## LiFe6SnGe3 (R3m)
DFT-PBEsol results
a: 5.051 Å
cell parameter along the c axis: 19.44 Å
mass per unit volume: 7.870 g/cm^3
average nearest-neighbor distance: 2.443 Å
minimum first-shell distance around Fe: 2.428 Å
maximum first-shell Fe–neighbour separation r_max: 3.110 Å